{"compound": "orthorhombic Sr3Ru2Sn7", "space_group": "Cmmm, #65", "method": "r²SCAN", "remark": "metallic, and in good metals electrons carry most of the heat", "Pugh's ratio B/G": 2.86, "longitudinal sound velocity [km/s]": 3.66, "transverse sound velocity [km/s]": 1.79, "mean sound velocity vm [km/s]": 2.01, "T_Debye [K]": 200, "amorphous limit of the lattice thermal conductivity [W m⁻¹ K⁻¹]": 0.45}
{"compound": "tetragonal SrHfZrIr2", "space_group": "I-4m2, #119", "method": "r²SCAN", "lightness in the CIE L*a*b* color space": 72, "CIE 1976 a* coordinate": -2, "colour coordinate b*": 2, "chroma in the CIE L*a*b* colour space": 3}
{"compound": "Li2ScInO4", "space_group": "P2/m", "method": "r²SCAN", "E_above_hull [meV/atom]": 54, "atomisation energy per atom [eV/atom]": 5.16, "crystallographic density Dx [g/cc]": 4.69}
{"compound": "orthorhombic Y3Ru2Ge7", "space_group": "Cmmm, #65", "method": "r²SCAN", "average atomic basin volume of yttrium from Bader analysis [Å^3]": 15.8, "average atomic basin volume of ruthenium from Bader analysis [Å^3]": 20.4, "average atomic basin volume of germanium from Bader analysis [Å^3]": 20.8}
{"compound": "Sc2Ni2Zn", "space_group": "C2/c", "method": "r²SCAN", "cell volume per atom [Å³/atom]": 15.7}
{"compound": "monoclinic KHgMnBr5", "space_group": "C2/c, #15", "method": "r2SCAN+U+rVV10", "absolute value of the spin moment μS at the Mn site (SOC included) [Bohr magnetons]": 4.41}
{"compound": "tetragonal VCu4Zn5", "space_group": "P4/mmm, #123", "method": "r²SCAN", "ωp [eV]": 5.67, "RMS Fermi velocity [×10⁵ m/s]": 7.67, "ρλ [×10⁻¹⁶ Ω m²]": 12.7, "minimum plasma frequency [eV]": 3.65, "highest plasma frequency ωp in any direction [eV]": 6.44, "ρλ product along the best axis [×10⁻¹⁶ Ω m²]": 10.4}
{"compound": "Y6NSe3S2", "space_group": "C2/m", "method": "r²SCAN", "bare intraband plasma frequency ħω_p [eV]": 3.25, "minimum Drude plasma frequency over polarization directions [eV]": 2.34, "lowest bulk plasmon energy [eV]": 16.82, "localized surface plasmon resonance quality factor −ε1/ε2 at 633 nm": 0.56, "opaque-surface solar absorptance α_sol [%]": 47, "visible light transmittance of a 10 nm film [%]": 58}